Calculated properties

Compound  System  Theory  Remark  Result
α-Ga2O3 (R-3c) doped with Al on 1.56% of the Ga sites (6.5×10²⁰ cm⁻³)  periodic neutral impurities, r2SCAN lattice of the undoped host, spin-orbit coupling neglected  r2SCAN  not checked against measurements  shift of the valence band edge on doping (aligned at the host's cores) 0.004 eV; spectral weight kept by the valence band edge 99 %; share of the valence band edge on Al 0.0 %; shift of the conduction band edge on doping (aligned at the host's cores) 0.019 eV; spectral weight kept by the conduction band edge 100 %; share of the conduction band edge on Al 0.3 %
2H-stacked WS2 (P63/mmc) in which selenium substitutes for 1% of the sulfur atoms (impurity density 3.7×10²⁰ cm⁻³)  bulk layered host at its undoped r2SCAN+rVV10 lattice constants, regularly spaced neutral dopants, without spin-orbit effects  LAK on r2SCAN+rVV10 geometries  not checked against measurements  shift of the valence band edge on doping (aligned at the host's cores) -0.001 eV; spectral weight kept by the valence band edge 100 %; share of the valence band edge on Se 0.2 %; shift of the conduction band edge on doping (aligned at the host's cores) -0.004 eV; spectral weight kept by the conduction band edge 100 %; share of the conduction band edge on Se 0.4 %
GaAlAs2 (P-4m2) with S on 6.25% of the As sites (1.4×10²¹ cm⁻³)  ordered alloy, periodic array of neutral dopants, at the undoped r2SCAN lattice, no spin-orbit coupling  TASK on r2SCAN geometries  not checked against measurements  shift of the valence band edge on doping (aligned at the host's cores) -0.134 eV; spectral weight kept by the valence band edge 94 %; share of the valence band edge on S 1.9 %; shift of the conduction band edge on doping (aligned at the host's cores) -0.165 eV; spectral weight kept by the conduction band edge 96 %; share of the conduction band edge on S 3.3 %
GaAlAs2:Si (P-4m2, 12.5% of Al sites, [Si] = 1.4×10²¹ cm⁻³)  neutral dopants arranged periodically in an ordered alloy, fixed undoped r2SCAN cell, without spin-orbit interaction  HSE06 on r2SCAN geometries  not checked against measurements  shift of the valence band edge on doping (aligned at the host's cores) -0.064 eV; spectral weight kept by the valence band edge 99 %; share of the valence band edge on Si 0.8 %; shift of the conduction band edge on doping (aligned at the host's cores) -0.089 eV; spectral weight kept by the conduction band edge 98 %; share of the conduction band edge on Si 1.9 %
2H-WS2 (P63/mmc) with Sb on 6.25% of the S sites (2.3×10²¹ cm⁻³)  bulk layered crystal, periodic array of neutral dopants, at the undoped r2SCAN+rVV10 lattice, no spin-orbit coupling  r2SCAN on r2SCAN+rVV10 geometries  not checked against measurements; its carriers are neither clearly free nor bound  shift of the valence band edge on doping (aligned at the host's cores) 0.172 eV; spectral weight kept by the valence band edge 93 %; share of the valence band edge on Sb 4.5 %; spin splitting of the valence band edge (minority minus majority) 0.035 eV; shift of the conduction band edge on doping (aligned at the host's cores) 0.012 eV; spectral weight kept by the conduction band edge 92 %
AlAs (F-43m) with Zn on 6.25% of the Al sites (1.4×10²¹ cm⁻³)  periodic array of neutral dopants, at the undoped r2SCAN lattice, no spin-orbit coupling  LAK on r2SCAN geometries  not checked against measurements  shift of the valence band edge on doping (aligned at the host's cores) 0.188 eV; spectral weight kept by the valence band edge 90 %; share of the valence band edge on Zn 5.2 %; shift of the conduction band edge on doping (aligned at the host's cores) 0.118 eV; spectral weight kept by the conduction band edge 99 %; share of the conduction band edge on Zn 2.6 %
zirconium-doped InAs (F-43m) with a dopant concentration of 5.6×10²⁰ atoms/cm³ (3.12% of the indium replaced)  periodic array of neutral dopants, at the undoped r2SCAN+rVV10 lattice, site symmetry 222, no spin-orbit coupling  r2SCAN  not checked against measurements; another form is close in energy, and other methods may prefer it; dopant states pin the Fermi level, so the carrier count is an estimate  shift of the valence band edge on doping (aligned at the host's cores) -0.100 eV; spectral weight kept by the valence band edge 92 %; share of the valence band edge on Zr 2.4 %; spin splitting of the valence band edge (minority minus majority) 0.008 eV; shift of the conduction band edge on doping (aligned at the host's cores) 0.090 eV; spectral weight kept by the conduction band edge 94 %
zinc-doped 3C-SiC (F-43m) with [Zn_C] = 7.6×10²⁰ cm⁻³ (1.56% of that sublattice)  periodic neutral impurities, r2SCAN lattice of the undoped host, spin-orbit coupling neglected  TASK on r2SCAN geometries  not checked against measurements  shift of the valence band edge on doping (aligned at the host's cores) -0.103 eV; spectral weight kept by the valence band edge 86 %; share of the valence band edge on Zn 0.5 %; spin splitting of the valence band edge (minority minus majority) 0.021 eV; shift of the conduction band edge on doping (aligned at the host's cores) 0.039 eV; spectral weight kept by the conduction band edge 97 %
lead-doped InAs (F-43m) with a dopant concentration of 2.8×10²⁰ atoms/cm³ (1.56% of the indium replaced)  neutral dopant repeated periodically, cell clamped at the dopant-free r2SCAN+rVV10 lattice, SO coupling ignored  TASK on r2SCAN geometries  not checked against measurements; dopant states pin the Fermi level, so the carrier count is an estimate  shift of the valence band edge on doping (aligned at the host's cores) -0.005 eV; spectral weight kept by the valence band edge 100 %; share of the valence band edge on Pb 0.3 %; spin splitting of the valence band edge (minority minus majority) 0.009 eV; shift of the conduction band edge on doping (aligned at the host's cores) -0.159 eV; spectral weight kept by the conduction band edge 68 %
beryllium-doped GaSb (F-43m) with a dopant concentration of 5.5×10²⁰ atoms/cm³ (3.12% of the gallium replaced)  neutral dopant repeated periodically, cell clamped at the dopant-free r2SCAN+rVV10 lattice, SO coupling ignored  LAK on r2SCAN geometries  not checked against measurements  shift of the valence band edge on doping (aligned at the host's cores) 0.046 eV; spectral weight kept by the valence band edge 99 %; share of the valence band edge on Be 0.5 %; shift of the conduction band edge on doping (aligned at the host's cores) 0.071 eV; spectral weight kept by the conduction band edge 98 %; share of the conduction band edge on Be 0.4 %
4H-SiC (P63mc) with Cd on 2.78% of the C sites (1.3×10²¹ cm⁻³)  periodic array of neutral dopants, site beside 4 Si (hexagonal), at the undoped r2SCAN lattice, site symmetry 3m, no spin-orbit coupling  LAK on r2SCAN geometries  not checked against measurements; another form is close in energy, and other methods may prefer it  shift of the valence band edge on doping (aligned at the host's cores) -0.151 eV; spectral weight kept by the valence band edge 83 %; share of the valence band edge on Cd 0.5 %; spin splitting of the valence band edge (minority minus majority) 0.002 eV; shift of the conduction band edge on doping (aligned at the host's cores) 0.057 eV; spectral weight kept by the conduction band edge 80 %
Y-substituted R3m InGaZnO4 (In-site fraction 6.25%, dopant density 7.7×10²⁰ cm⁻³)  non-SOC calculation, crystal with distinct Ga and Zn layers, ordered array of charge-neutral dopants, undoped lattice constants from r2SCAN  TASK on r2SCAN geometries  not checked against measurements  shift of the valence band edge on doping (aligned at the host's cores) 0.000 eV; spectral weight kept by the valence band edge 99 %; share of the valence band edge on Y 0.1 %; shift of the conduction band edge on doping (aligned at the host's cores) 0.075 eV; spectral weight kept by the conduction band edge 97 %; share of the conduction band edge on Y 0.4 %
Br-doped HfS2 (P3̅m1), 5.56% Br_S, 1.7×10²¹ cm⁻³  bulk layered host at its undoped r2SCAN+rVV10 lattice constants, regularly spaced neutral dopants, without spin-orbit effects  HSE06 on r2SCAN+rVV10 geometries  not checked against measurements  shift of the valence band edge on doping (aligned at the host's cores) -0.137 eV; spectral weight kept by the valence band edge 92 %; share of the valence band edge on Br 2.4 %; shift of the conduction band edge on doping (aligned at the host's cores) -0.070 eV; spectral weight kept by the conduction band edge 96 %; share of the conduction band edge on Br 0.3 %
heavily doped InGaZnO4 (R3m) in which 1.4×10²¹ vanadium atoms per cm³ replace 11.1% of the indium atoms  Ga/Zn layer-ordered crystal, periodic neutral dopants on Cs sites, pristine r2SCAN cell, no SOC  TASK on r2SCAN geometries  not checked against measurements; another form is close in energy, and other methods may prefer it; the relaxation didn't fully converge  shift of the valence band edge on doping (aligned at the host's cores) -0.004 eV; spectral weight kept by the valence band edge 99 %; share of the valence band edge on V 0.1 %; spin splitting of the valence band edge (minority minus majority) 0.001 eV; shift of the conduction band edge on doping (aligned at the host's cores) 0.109 eV; spectral weight kept by the conduction band edge 95 %
magnesium-doped InSb (F-43m) with a dopant concentration of 2.3×10²⁰ atoms/cm³ (1.56% of the indium replaced)  neutral dopant repeated periodically, cell clamped at the dopant-free r2SCAN+rVV10 lattice, SO coupling ignored  r2SCAN  not checked against measurements  shift of the valence band edge on doping (aligned at the host's cores) 0.017 eV; spectral weight kept by the valence band edge 99 %; share of the valence band edge on Mg 0.1 %; shift of the conduction band edge on doping (aligned at the host's cores) 0.046 eV; spectral weight kept by the conduction band edge 98 %; share of the conduction band edge on Mg 0.1 %
Si3Ge (P-4m2) with Ti on 6.25% of the Ge sites (7.5×10²⁰ cm⁻³)  ordered alloy, periodic array of neutral dopants, at the undoped r2SCAN lattice, no spin-orbit coupling  LAK on r2SCAN geometries  not checked against measurements  shift of the valence band edge on doping (aligned at the host's cores) -0.116 eV; spectral weight kept by the valence band edge 89 %; share of the valence band edge on Ti 13 %